Crystal & System & Theory & d_TS(O–Si) of the bond formed in the reaction [Å] & d_TS(C–Si) of the bond formed in the reaction [Å] & Interatomic Si–Si distance at the TS for a bond that breaks [Å] & Lower limit on the imaginary-mode wavenumber at the TS [cm-1] \\
\hline
Si(100) (2×1) reconstructed surface with every dimer atom capped by one H & reaction AcOH → C2H4O2* (in which the surface's Si-Si bond parts; AcOH = acetic acid), supercell area of 1.18 nm² & r2SCAN+rVV10 & 1.80 & 3.13 & 3.20 & 202 \\